First-principles data

MACE-MPA-0 (machine-learned potential) gives Sc₂MnRu₂Sn (space group P3̄m1) an E_f of -0.42 eV atom⁻¹.

MACE-MPA-0 (machine-learned potential) gives BeCuAgSnTe4 (space group I-4) a Voigt–Reuss–Hill shear modulus of 17.47 GPa, a modulus of elasticity (Hill average) of 46.32 GPa, a C11 of 58.96 GPa, a C12 of 37.06 GPa, a C13 of 37.03 GPa and a C33 of 58.38 GPa.

DFT-r2SCAN predicts that RbKH2Cl4 (space group I422) has an E_f of -1.44 eV atom⁻¹.

DFT-r2SCAN gives Rb₂AuCl (space group R3̄m) a static dielectric constant ε_0 of 5.4.

DFT-PBEsol gives copper(III) fluoride (CuF₃) (space group R3̄c) (-2.4% isotropic strain within the (101̄0) plane) an energy difference ΔE with respect to the unstrained lattice of 4.561 meV per atom and a mean in-plane normal stress in the tension-positive convention of -2.573 GPa.

DFT-r2SCAN predicts that Ti₄O (space group Pm3̄m) has an E_f of -1.20 eV atom⁻¹.

PET-OMat-S (machine-learned potential) predicts that Ba₂CrSbO₆ (space group Fm3̄m) (+1.5% isotropic strain within the (111) plane) has an atomic volume of 14.0 A^3/atom.

MACE-MPA-0 (machine-learned potential) predicts that Cu₃AuAg₈ (space group C2/m) (remark: doubtful: the cell and its end members may not have kept one structure) has a mixing enthalpy with respect to Immm AuAg₂ and Immm CuAg₂ of 19.25 meV per atom.